Task: estimate the HSE06 result for alpha-B (space group R-3m).
Answer: calculated max. energy gap near EF 2.107 eV and calculated E_gap (HOMO-LUMO) 2.107 eV
When B (β-rhombohedral, R-3m) is measured, the band gap is 1.56 eV (intrinsic, approximate).